Computed values

Task: estimate the r²SCAN+rVV10 result for the reaction Hthd → thd* + H* (by O-H scission, opening one of the surface's Si-O bonds; Hthd = 2,2,6,6-tetramethyl-3,5-heptanedione (enol)) on methylated amorphous SiO2 (a model of SiOCH), with 2.8 Si-CH3 and 1.4 OH per nm² (1.45 nm² cell) (remark: one patch of a glass that a learned potential made; the slab may have a lower form).
Answer: q$_B$(reacting Si, TS) from Bader charge analysis 3.36 e and q$_B$(reacting H, TS) from Bader charge analysis 0.62 e

Q: What does LAK on r²SCAN geometries give for an O atom (bonded to 1 In and 4 Zn at 1.97 to 2.29 Å) in a-In-Zn-O (cation ratio In:Zn = 1:5) (quenched structure 2, no defects) (remark: such values missed their lab check; a learned potential made the glass)?
A: The nuclear quadrupole coupling constant C_Q of ¹⁷O is -1.61 MHz.

Task: estimate the r2SCAN result for an O atom (bonded to 1 In, 1 Ga and 1 Zn; 2.84 Å from the defect) at an O vacancy (charge 0; the missing O was bonded to 1 Ga and 2 Zn; nearest metals Zn at 1.6 Å, Ga at 1.7 Å, Zn at 1.8 Å, Zn at 2.7 Å and Zn at 3.3 Å) in non-crystalline InGaZnO$_4$ (remark: such values missed their lab check; a learned potential made the glass).
Answer: nuclear quadrupole coupling constant C_Q of ¹⁷O 3.10 MHz and η (EFG) 0.56

Q: What does ωB97X-D3(BJ) give for the gas-phase addition MoO2Br2 + H2 → MoH(O)(OH)Br2?
A: The H–H distance of the broken bond in the product is 3.65 Å, the Mayer bond order of the broken H–H bond in the product is 0.00, the distance between the newly bonded Mo and H atoms in the product is 1.66 Å, the MBO(Mo–H) for the new bond in the product is 0.89, the distance between the newly bonded H and O atoms in the product is 0.97 Å and the MBO(H–O) for the new bond in the product is 0.94.

Q: What does RPBE give for P on Co's site in hcp Co in P63/mmc (remark: this method missed its lab check)?
A: The trace of the relaxation volume tensor is -1.1 Å³, the biaxial strain coefficient of the formation energy, (001) plane, tensile strain positive is 12 meV/% and the formation energy change per unit tensile strain under [100] uniaxial stress is 3 meV/%.

Q: What does HSE06 + Boltzmann transport with a constant mean free path give for NiTaTe$_2$ in No. 53 (structure relaxed with r2SCAN, axes chosen so that a > b > c) (remark: not checked against measurements; without dispersion, so weakly bound layers or chains may lie too far apart)?
A: The transverse ordinary magnetoresistance Δρ/ρ$_0$ (three-axis mean, B × mean free path = 100 T·nm) is 2.4 %, the transverse ordinary magnetoresistance Δρ/ρ$_0$ (three-axis mean, B × mean free path = 1000 T·nm) is 59 %, the longitudinal orbital magnetoresistance Δρ/ρ at Bℓ = 100 T nm, averaged over three axes is 0.51 % and the longitudinal orbital magnetoresistance Δρ/ρ at Bℓ = 1000 T nm, averaged over three axes is 11 %.

Q: What does r²SCAN+rVV10 give for ZrCl$_4$ adsorbed on the bare (111) facet of Pd (intact molecule, surface coverage 0.95 nm^-2)?
A: The Bader charge on the adsorbate (net, positive for electron loss) is -0.02 e and the ΔΦ is 0.57 eV.

Task: estimate the LAK on r²SCAN geometries result for an O atom (bonded to 4 Zn at 1.91 to 2.03 Å) in amorphous multicomponent oxide with In, Ga and Zn cations in a mole ratio of 1:1:4 (quenched structure 3, no defects) (remark: such values missed their lab check; a learned potential made the glass).
Answer: nuclear quadrupole coupling constant C_Q of ¹⁷O 1.88 MHz

Task: estimate the r²SCAN+rVV10 result for orthorhombic Pca2_1 ZrO$_2$ with Y and Ga on 6.25% and 6.25% of the cation sites and compensating V_O on 3.12% of the O sites (fully relaxed (zero stress), one Zr$_{28}$Y$_2$Ga$_2$O$_{62}$ SQS realization, single ferroelectric domain, Voigt axes 1 ∥ long lattice vector and 3 ∥ P counted from fluorite) (remark: not checked against measurements).
Answer: piezoelectric modulus e$_{31}$ 1.33 C m⁻², piezoelectric modulus e$_{32}$ -1.76 C m⁻², piezoelectric modulus e$_{15}$ 0.01 C m⁻² and piezoelectric modulus e$_{24}$ 0.93 C m⁻²

Q: What does ωB97M-V without VV10//ωB97X-D3(BJ) give for gaseous SiHFI (name: fluoroiodosilyl radical)?
A: The molecular dipole moment is 1.11 D.

Q: What does optB88-vdW//rev-vdW-DF2 give for the formation of one Al adatom and one surface-bound acac ligand from Al(acac) adsorbed on Ir(111) (acac: acetylacetonate) (remark: this method puts whole depositions too far uphill)?
A: The reaction energy at infinite separation of the adsorbed species is 1.68 eV.

Task: estimate the transition-state theory on HSE06-D3(BJ)//r²SCAN+rVV10 result for the reaction [C2H3O2]* + Hf(NMe2)4 → NMe2* + [C2H3O2]Hf(NMe2)3* (Hf(NMe2)4 = tetrakis(dimethylamido)hafnium) at a full inhibitor layer of acetic acid (bound by AcOH + OH* → C2H3O2* + H2O; 4.1 per nm²) on amorphous MoO$_3$, OH coverage 4.1 nm⁻² (native MoOx model) (in-plane cell area 1.46 nm², pressure of the gas 10 Pa) (remark: not checked against measurements; a lower path may exist; a structure isn't fully relaxed; from a constrained structure, not a true saddle; includes a rearrangement of the surface; one patch of a glass that a learned potential made; the product can fall back, so it assumes a further step that takes 1 s; the reference layer relaxed to a lower form; with estimated vibrations).
Answer: log10 of the net rate per site in s⁻¹ at 150 °C, for this reaction in the absence of competing ones -9.8, log10 of the net rate per site in s⁻¹ at 250 °C, for this reaction in the absence of competing ones -9.5 and log10 of the net rate per site in s⁻¹ at 350 °C, for this reaction in the absence of competing ones -10.6